Simulation summary

According to r2SCAN+U, rhombohedral ordered W0.5Mo0.5BO3 (space group R-3) has a formation energy of -2.3 eV/atom.

At the r2SCAN+rVV10 level, the (0001) surface of Mg(OH)Br (space group P-3m1) shows an ionization potential of 7.0 eV.

According to r2SCAN, spinel CaY2S4 has a volume of 27 Å³/atom.

At the r2SCAN level, trigonal HgBe4Te2Se2 (space group P3m1) (temperature: 300) shows a lattice thermal conductivity along c at 300 K by the Boltzmann equation in r2SCAN of 3.76 W/(m K).